| Compound | Space group | System | Theory | Remark | Result |
|---|---|---|---|---|---|
| C₆H₈O₄ | P1, triclinic | under 2 GPa | PBEsol+D3(BJ) | - | calculated minimum vertical band gap 3.132 eV |
| Y₂FeC | Immm, orthorhombic | nonmagnetic calculation | r2SCAN | - | calculated band gap Eg 0.00 eV |
| Sr₂MnWO₆ | P2₁/c, monoclinic | +2.4% (100) biaxial strain, out-of-plane dimension fixed | r2SCAN | not the ground state | net magnetization 0.50 Bohr magnetons per atom |
| tetradymite-type Bi2Te2Se | R-3m | +1.5% uniaxial strain along [1-100] | GFN1-xTB (tight binding) | - | atomic volume 28.5 Å^3/atom |
| CoTi3Cu4 | P4mm | - | HSE06 | - | average DOS within approximately ±0.2 eV of the Fermi level 0.499 states/eV per atom |
| Cs₂Hg₂Br₂I₃Cl | Pm, monoclinic | +0.8% [001] uniaxial strain | r2SCAN | - | calculated minimum vertical band gap 2.543 eV |
| La₂Ni₄AlSi₃ | P-4m2, tetragonal | - | PET-OMat-S (machine-learned potential) | without LO-TO splitting | highest optical phonon frequency at Γ 312 1/cm |
| CsRbMgCrH₆ | P3m1, trigonal | ferromagnetic configuration | LDA | - | atomic volume 15.4 Å^3/atom |
| MnCoFe₆Pt₂Ni₆ | Cm, monoclinic | - | PBEsol | - | net magnetization 1.55 Bohr magnetons per atom |
| GeFBr | P2₁/m, monoclinic | cell parameters taken from SnFBr | DD-RSH-CAM | - | calculated band gap Eg 5.09 eV |
| FeCuSn | Cmcm, orthorhombic | - | r2SCAN | - | ΔEf 0.21 eV atom⁻¹ |
| CuAlGaTe₄ | P222, orthorhombic | - | LDA | - | ΔEf -0.18 eV atom⁻¹ |
| V₃Ta₄ | R-3, rhombohedral | - | PBEsol | - | atomic volume 15.7 Å^3/atom |
| Pb2SnZnS4 | P4/mmm | - | HSE06 | - | onset of the high-absorption region (α ≥ 10/μm) 1.877 eV; reflectance R at λ = 589 nm 44.34 %; refractive index n (λ = 589 nm) 4.778; optical constant k at λ = 589 nm 0.975; refractive index n (λ = 193 nm) 1.175; optical constant k at λ = 193 nm 1.878 |
| ScCu3O6 | Cmmm | - | PBEsol+DMFT | - | largest screened d-shell local moment in the paramagnetic phase 0.402 μB; maximum equal-time d-shell moment 1.012 μB; ratio of the quasiparticle effective mass to the band mass 1.639 |
| Ba₂HfBiO₆ | P-1, triclinic | -0.8% (010) biaxial strain | PBEsol | - | calculated band gap Eg 0.00 eV |
| Zr₂TiPd₂Ni₂As₄ | Pm, monoclinic | +3% (001) biaxial strain | r2SCAN | - | longest Ni–neighbour distance in the first coordination sphere 2.864 Å; (001) out-of-plane strain -2.275 % |
| K₂AgRhCl₆ | Fm-3m, cubic | - | PET-OMAD-S (machine-learned potential) | - | shear modulus (VRH average) 11.64 GPa; Young's modulus (Voigt–Reuss–Hill average) 31.73 GPa; second-order elastic constant C11 64.70 GPa; second-order elastic constant C12 25.86 GPa; second-order elastic constant C44 8.15 GPa; Hill-averaged Poisson ratio 0.364 |
| C49 ZrSi₂ | - | under 15 GPa | r2SCAN | - | longest Zr–neighbour distance in the first coordination sphere 2.874 Å; relative change in volume ΔV/V0 -9.249 % |
| HfTa2Mn3 | I4/mmm | I4/mmm order with 56% unlike pairs | r2SCAN | doubtful: the cells may be in different spin or electronic states, so their differences needn't come from the stated change | net magnetization 0.07 Bohr magnetons per atom |
| C₁₀H₂₄Cu₂N₄O₈ | P-1, triclinic | - | HSE12s | not the ground state | largest single-site spin moment (m_max) 0.788 μB |
| HfTaSnS₆ | P3m1, trigonal | - | LDA | - | average DOS within approximately ±0.2 eV of the Fermi level 0.267 states/eV per atom |
| Mg2AuInS4 | I-42m | +2% biaxial strain in the (001) plane | PBEsol | - | E_strained − E_unstrained 2.812 meV per atom; mean in-plane stress (negative in compression) 0.986 GPa |
| Ti₆W₅Rh | Immm, orthorhombic | - | PBEsol | - | average DOS within approximately ±0.4 eV of the Fermi level 1.184 states/eV per atom |
| TiMo₃W₂PtAl | Pm, monoclinic | - | rMS-RPBEl | doubtful: it includes the strain energy of another functional's geometry | ΔEf -0.20 eV atom⁻¹ |
| Ru₂Ni₂Ge₃Si | Pm, monoclinic | - | PET-OMat-S (machine-learned potential) | - | shear modulus (VRH average) 62.09 GPa; Young's modulus (Voigt–Reuss–Hill average) 164.0 GPa; Hill-averaged Poisson ratio 0.321; longitudinal acoustic velocity (polycrystalline average) 5.320 km s⁻¹; vt (polycrystal) 2.732 km s⁻¹; Debye temperature from elastic wave velocities 377.0 K |
| Cu₃AlGa₂Te₆ | P31m, trigonal | - | r2SCAN | - | cell length a 7.384 Å; c-axis length 7.009 Å; D_calc 5.633 g/cm^3; mean nearest-neighbour (NN) spacing 2.568 Å |
| Pb₂SnMg₂Se₅ | I4mm, tetragonal | - | PBEsol | - | hole conductivity effective mass (directional harmonic mean) 0.175 m_0 |
| K₃SiH₇ | P4/mbm, tetragonal | - | r2SCAN | - | hole conductivity effective mass (directional harmonic mean) 1.591 m_0 |
| Ti₅WMn₄ | P4/mmm, tetragonal | under 8 GPa | MACE-MPA-0 (machine-learned potential) | - | atomic volume 13.2 Å^3/atom |
| BeMg3S2Se2 | R3m | - | TASK | - | hole conductivity effective mass (directional harmonic mean) 0.724 m_0 |
| Nb₂SnVS₈ | Pmm2, orthorhombic | - | rVV10 | doubtful | near-EF spin polarization -17.43 % |